First-principles data

r2SCAN+rVV10 predicts that the reaction O-H* + Ru(EtCp)2 → O-Ru(EtCp)* + EtCpH (Ru(EtCp)2 = bis(ethylcyclopentadienyl)ruthenium) at a full inhibitor layer of butyl(dimethylamino)dimethylsilane (bound by SiMe2(nBu)(NMe2) + H* → SiC6H15* + C2H7N; 2.1 per nm²), less one molecule per cell, on a-SiO<sub>2</sub> (4.1 OH/nm²) (1.45 nm² of surface per supercell) (remark: an unconfirmed saddle; one patch of a glass that a learned potential made; the slab has a lower form) has a Bader partial charge on the reacting O atom in the transition-state structure of -1.57 e, a Bader partial charge on the reacting H atom in the transition-state structure of 0.20 e, a Bader partial charge on the reacting Ru atom in the transition-state structure of 0.80 e and a Bader partial charge on the reacting C atom in the transition-state structure of -0.10 e.
r2SCAN+rVV10 predicts that the reaction C4H12NSi* + H2 → C4H13NSi + H* at a full inhibitor layer of bis(dimethylamino)dimethylsilane (bound by SiMe2(NMe2)2 + H* → SiC4H12N* + C2H7N; 1.8 per nm²) on a-Al<sub>2</sub>O<sub>3</sub> (7.2 OH/nm²) (1.11 nm² of surface per supercell) (remark: one patch of a glass that a learned potential made; the slab has a lower form) has a Bader partial charge on the reacting O atom in the transition-state structure of -1.53 e and a Bader partial charge on the reacting Si atom in the transition-state structure of 3.04 e.
r2SCAN+rVV10 gives the etch step HF(g) → F (on 1 Hf) + H (on 1 O) (HF splitting its H-F bond, starting over Hf and O) on a-HfO<sub>2</sub> with 6.7 OH/nm² (periodic surface cell, 1.19 nm² in area) (remark: one patch of a glass that a learned potential made) a net Bader charge on the reacting O atom at the saddle point of -1.37 e, a net Bader charge on the reacting Hf atom at the saddle point of 2.71 e, a net Bader charge on the reacting F atom at the saddle point of -0.79 e and a net Bader charge on the reacting H atom at the saddle point of 0.70 e.
r2SCAN+rVV10 gives the reaction [C4H10O3Si]H* + HfCp(NMe2)3 → [C4H10O3Si]Hf(C5H5)(NMe2)2* + HNMe2 (HfCp(NMe2)3 = (cyclopentadienyl)tris(dimethylamido)hafnium) at a full inhibitor layer of butyltrihydroxysilane (bound by Si(nBu)(OH)3 + NH2* → SiC4H11O3* + NH3; 3.4 per nm²), less one molecule per cell, on a-Si<sub>3</sub>N<sub>4</sub> surface bearing 4.3 NH<sub>2</sub> groups and 4.3 NH groups per nm² (1.16 nm² of surface per supercell) (remark: one patch of a glass that a learned potential made; the reference layer relaxed to a lower form; the slab has a lower form) a Bader partial charge on the reacting O atom in the transition-state structure of -1.52 e, a Bader partial charge on the reacting H atom in the transition-state structure of 0.58 e, a Bader partial charge on the reacting Hf atom in the transition-state structure of 2.35 e and a Bader partial charge on the reacting N atom in the transition-state structure of -1.25 e.